Simulation summary

Compound, Symmetry, Case, Theory, Remark, Result, experiment
trigonal Sr2TeBr2, #164, "neutral bromine monovacancy, 30-atom cell, from the pure elements", r2SCAN+D4, doubtful: it includes the strain energy of another functional's geometry, ΔE_f 4.31 eV, -
tetragonal ZrAg5, #123, -, HISS, -, density of states within about 0.2 eV of the Fermi energy 0.455 states/eV per atom, -
monoclinic In2F3, #12, "(010)-oriented surface, 8.6 Å film", AM05, -, theoretical E_gap 1.25 eV, -
tetragonal Hg2ZnSTe2, #119, "selenium substituting for sulfur, 1 in 5", r²SCAN, -, a-axis length 4.398 Å; c-axis length 18.67 Å; average distance from the impurity site to the 4 nearest atoms 2.704 Å; volumetric strain based on volume per atom 0.821 %, -
monoclinic WMoS2Te2, #11, "scandium substituting for molybdenum, 1 in 4", vdW-DF3-opt2, doubtful: it includes the strain energy of another functional's geometry, substitutional energy -1.37 eV, -
PuOCl, P4/nmm, -, GGA-PBEsol, -, a-axis length 3.926 Å; c-axis length 6.686 Å; density ρ 9.525 g/cm^3; mean distance to the closest neighbouring atom 2.537 Å; average nearest-neighbor distance around Cl (CN = 18) 3.354 Å, "a = 4, c = 6.78 Å (PbFCl type), density 8.81 g/cm³ (tetragonal, PbFCl type)"
wurtzite-stannite Cu2CdSiS4, -, "cobalt substituting for silicon, 1 in 4", GGA-PBEsol, -, net spin magnetic moment per cell 1 μB; largest on-site spin moment 0.872 μB, -
rutile iridium(IV) oxide, -, "(101)-oriented surface, 12.9 Å film", GGA-PBEsol, -, γ_surf 1.94 J/m², -